Y₆In₂N(100) surface (Fm3̄m, #225), terminated by Y₄N over Y₂In₂ and, on the other side, terminated by Y₂In₂ over Y₄N
functional: DFT (r2SCAN)
average surface energy: 1.02 J/m2
azimuthally averaged mean surface stress (tensile > 0): 1.7 N/m

K2NaFeO3 (Cmme), (111) surface, ending in KNa over O and, on the other side, ending in K over O
functional: r2SCAN+U
average surface energy: 0.66 J/m2
energy of filled surface states above the top of the valence band: 0.50 eV
E_CBM − E_SS (lowest unoccupied surface state): 1.65 eV
azimuthally averaged mean surface stress (tensile > 0): 0.2 N/m

YSc₂Zn(011) surface (Immm, #71), terminated by Sc over Zn and, on the other side, terminated by Y over Sc
functional: DFT (r2SCAN)
average surface energy: 1.39 J/m2
azimuthally averaged mean surface stress (tensile > 0): 1.0 N/m

BaTl₂(101̄0) surface (P6₃/mmc, #194), terminated by Tl over Tl and, on the other side, terminated by Ba over Tl
functional: DFT (r2SCAN)
average surface energy: 0.70 J/m2
azimuthally averaged mean surface stress (tensile > 0): 0.3 N/m

Ba₂LaMoO₆(111̄) surface (C2/m, #12), terminated by O over Ba and, on the other side, terminated by O over LaMoO₂
functional: r2SCAN+U
average surface energy: 0.80 J/m2
energy of filled surface states above the top of the valence band: 0.26 eV
azimuthally averaged mean surface stress (tensile > 0): 0.6 N/m

Zr₂VMo₃(011̄2) surface (R3̄m, #166), terminated by VMo over Zr and, on the other side, terminated by Zr over 2 Mo
functional: DFT (r2SCAN)
average surface energy: 2.75 J/m2
azimuthally averaged mean surface stress (tensile > 0): 2.4 N/m

CoPd₂Pt(001) surface (P4mm, #99), terminated by Pd over Pt and, on the other side, terminated by Pd over Co
functional: DFT (r2SCAN)
average surface energy: 1.60 J/m2
azimuthally averaged mean surface stress (tensile > 0): 1.7 N/m

ordered SnTe₀.₇₅Se₀.₂₅(001) surface (Cmmm, #65), terminated by Sn₂Te₂ over Sn₂TeSe and, on the other side, terminated by Sn₂TeSe over Sn₂Te₂
functional: r2SCAN+rVV10
average surface energy: 0.43 J/m2
azimuthally averaged mean surface stress (tensile > 0): 0.5 N/m

PtS (P42/m), (100) surface, ending in Pt over 2 S and, on the other side, ending in 2 S over 3 Pt
functional: DFT (r2SCAN)
average surface energy: 1.44 J/m2
azimuthally averaged mean surface stress (tensile > 0): 0.4 N/m

PdPtAgZn(101) surface (P4mm, #99), terminated by Ag over Pt and, on the other side, terminated by Pd over Zn
functional: DFT (r2SCAN)
average surface energy: 1.54 J/m2
azimuthally averaged mean surface stress (tensile > 0): 1.5 N/m

LaPd2Al2 (P4/nmm), (001) surface, ending in Al over 2 Pd and, on the other side, ending in La over Pd
functional: DFT (r2SCAN)
average surface energy: 1.31 J/m2
azimuthally averaged mean surface stress (tensile > 0): 1.9 N/m

V₁₂CrSi₃(010) surface (Pmmm, #47), terminated by 2 V over V₄CrSi and, on the other side, terminated by V₄Si₂ over 2 V
functional: DFT (r2SCAN)
average surface energy: 2.58 J/m2
azimuthally averaged mean surface stress (tensile > 0): 1.9 N/m